According to r2SCAN meta-GGA, the neutral tin vacancy (V_Sn) in hexagonal Cu2ZrSn (No. 194) (Sn-rich) (remark: ends as Cu on Sn's site, 4.2 Å from a vacancy of Cu) has a change in total magnetization of 0.0 μ_B.
According to r2SCAN with HSE06 band edges, the InGaAs2(001)/V3Sn interface (remark: this method failed its lab check) has an n-type Schottky barrier of -0.01 eV.
According to r2SCAN meta-GGA, tetragonal YPd14Au (No. 123) has a zz component of the Au electric-field-gradient tensor in its principal axis system of 1.51 ×10²¹ V/m², an electric field gradient asymmetry η at the gold nucleus of 0.00, an unsigned quadrupole coupling constant (QCC) of Au of 19.9 MHz and a highest nuclear quadrupole resonance frequency of gold of 9.96 MHz.
According to r2SCAN with HSE06 band edges, a native barium interstitial (Ba_i) in orthorhombic BaAgP3O9 (No. 19) (in the growth that favours it most) (remark: further charges may be stable) has an E_f(q = +2, E_F = E_VBM) of -0.70 eV.
According to HSE06 + SOC, Sr5Te4S (I4/mmm) has an intrinsic a-axis thermopower at 900 K of -279 μV/K and a Seebeck coefficient S_c of the undoped material at 900 K of -1037 μV/K.
At the r2SCAN meta-GGA level, rhombohedral Y2NiCoO6 (No. 148) shows a Curie temperature T_C of 259 K, a magnetic transition temperature (MFA) of 374 K, an asymptotic Curie temperature of 356 K, a spin-wave bandwidth of 278 meV, a spin-wave exchange stiffness D of 259 meV Å² and a magnetic exchange stiffness (A_ex) of 2.9 pJ/m.
At the HSE06 hybrid DFT level, rhombohedral TiF (titanium monofluoride) (No. 166) shows a calculated energy band gap of 0.8 eV.
At the r2SCAN meta-GGA level, the 193Ir Mössbauer parameters of monoclinic KIrF5 (No. 15) shows a quadrupole splitting (QS) at the Ir site of -1.95 mm/s, a zz component of the Ir electric-field-gradient tensor in its principal axis system of -12.6 ×10²¹ V/m² and an electric field gradient asymmetry η at the iridium nucleus of 0.22.
According to r2SCAN + SOC, LaFeGe (P4/nmm) has a magnetocrystalline anisotropy constant of 0.14 MJ/m³ and a magnetic anisotropy ΔE of 0.056 meV per magnetic atom.
According to r2SCAN + SOC, orthorhombic IrS2 (iridium(IV) sulfide) (No. 62) (remark: The undoped crystal's own electrons and holes change the coefficient by 10 μV/K or more up to 10¹⁸ per cm³ at 600 K and up to 10²⁰ at 900 K, and the second set's often at heavier doping and lower temperature too. Those values hang on the gap, and on giving electrons and holes the same relaxation time. r2SCAN usually makes a gap too narrow. HSE06 gives these bands a gap of 1.11 eV) has an undoped b-axis Seebeck coefficient at 300 K of 398 μV/K, an undoped b-axis Seebeck coefficient at 600 K of 295 μV/K, an undoped b-axis Seebeck coefficient at 900 K of 238 μV/K, a Seebeck coefficient S_c of the undoped material at 300 K of -293 μV/K, a Seebeck coefficient S_c of the undoped material at 600 K of -257 μV/K and a Seebeck coefficient S_c of the undoped material at 900 K of -203 μV/K.
According to r2SCAN meta-GGA, orthorhombic Ti5WMn6 (No. 65) has an energy above the convex hull of 23 meV atom⁻¹.
According to r2SCAN with HSE06 band edges, substitutional magnesium on the indium site (Mg_In) in monoclinic BaIn2O4 (No. 14) (site 4e at 0.08 0.24 0.19, in the growth that favours it most) (remark: further charges may be stable) has a formation energy with the Fermi level at midgap of 0.93 eV.